Calculated properties

formula; case; theory; remark; IAO atomic charge of fluorine in the electronic ground state [e]
Si4O5N2 on (001) silicon; "added F atom (bonded to 1 Si at 1.64 Å; 0.9 Å into the Si from the interface) at a Si dangling bond (backed by three Si, a centre of the Pb family) with added F (charge 0; 0.9 Å into the Si from the interface) in a stack"; DFT-HSE06; one small model of the interface; -0.56
polar-face SiO2/4H-SiC interface model 4; "added F atom (bonded to 1 C at 1.39 Å; 0.5 Å into the amorphous SiO2 from the interface at the Si face (0001) of 4H-SiC) at a C dangling bond (backed by three C, a C on a Si site of the top layer) with added F (charge 0; 0.2 Å into the 4H-SiC from the interface at the Si face (0001) of 4H-SiC) in a stack"; DFT-HSE06; one small model of the interface; -0.31